Simulation summary

Q: What does RPBE give for a (001) slab of Ag (about 10 Å thick, with Ir for the outermost Ag)?
A: The D(E) averaged from about 0.2 eV below to about 0.2 eV above E_F is 1.038 states/eV per atom, the spin polarisation in the vicinity of the Fermi level is -51.29 % and the maximum spin magnetic moment on a single atom is 1.205 μ_B.

Q: What does DFT (PBEsol) give for trigonal ZrTaN₂ (101̄0) in #164 (10.4 Å film)?
A: The D(E) averaged from about 0.2 eV below to about 0.2 eV above E_F is 0.469 states/eV per atom.

Task: estimate the DFT-LDA result for an ultrathin sheet of tetragonal Fe₂PCl in #99 (3 layers) (remark: doubtful).
Answer: D(E) averaged from about 0.2 eV below to about 0.2 eV above E_F 0.755 states/eV per atom

Task: estimate the AM05 result for WMoGe2Si2 in C2/m.
Answer: D(E) averaged from about 0.2 eV below to about 0.2 eV above E_F 0.167 states/eV per atom

Q: What does DFT (PBEsol) give for the (110) surface of ZrTiN2 in P4/mmm (4.5 Å film)?
A: The D(E) averaged from about 0.2 eV below to about 0.2 eV above E_F is 0.419 states/eV per atom.

Q: What does DFT (PBEsol) give for an ultrathin sheet of black As (4 layers)?
A: The D(E) averaged from about 0.2 eV below to about 0.2 eV above E_F is 0.084 states/eV per atom.

Task: estimate the DFT-LDA result for tetragonal Ca₂Au₂Pb (100) in #127 (4.0 Å film) (remark: doubtful).
Answer: D(E) averaged from about 0.2 eV below to about 0.2 eV above E_F 0.569 states/eV per atom

Q: What does DFT (PBEsol) give for hexagonal HfN (112̄0) in #186 (8.6 Å film)?
A: The D(E) averaged from about 0.2 eV below to about 0.2 eV above E_F is 0.353 states/eV per atom.

Task: estimate the r2SCAN meta-GGA result for the (101) surface of LaRu2P2 in I4/mmm (11.3 Å film).
Answer: D(E) averaged from about 0.2 eV below to about 0.2 eV above E_F 0.636 states/eV per atom

Task: estimate the DFT-LDA result for orthorhombic Ta₂V (001) in #69 (19.9 Å film).
Answer: D(E) averaged from about 0.2 eV below to about 0.2 eV above E_F 1.354 states/eV per atom

Q: What does DFT-LDA give for trigonal In₃AsSb₂ in #156 (remark: doubtful)?
A: The D(E) averaged from about 0.2 eV below to about 0.2 eV above E_F is 0.040 states/eV per atom.

Task: estimate the vdW-DF-cx result for tetragonal YFe₂B₂ in #139.
Answer: D(E) averaged from about 0.2 eV below to about 0.2 eV above E_F 0.774 states/eV per atom, spin polarisation in the vicinity of the Fermi level -43.08 % and maximum spin magnetic moment on a single atom 0.601 μ_B

Q: What does DFT (PBE) give for the (10-10) surface of α-Ta2C in P-3m1 (8.1 Å film)?
A: The D(E) averaged from about 0.2 eV below to about 0.2 eV above E_F is 0.859 states/eV per atom.

Task: estimate the r²SCAN+SOC result for tetragonal WGeSi (100) in #107 (6.5 Å film).
Answer: D(E) averaged from about 0.2 eV below to about 0.2 eV above E_F 0.668 states/eV per atom

Task: estimate the vdW-DF result for rhombohedral Ti₂CN (112̄0) in #166 (9.1 Å film).
Answer: D(E) averaged from about 0.2 eV below to about 0.2 eV above E_F 0.463 states/eV per atom

Q: What does DFT (PBE) give for orthorhombic TiMoSi₄ (110) in #22 (6.1 Å film)?
A: The D(E) averaged from about 0.2 eV below to about 0.2 eV above E_F is 0.617 states/eV per atom.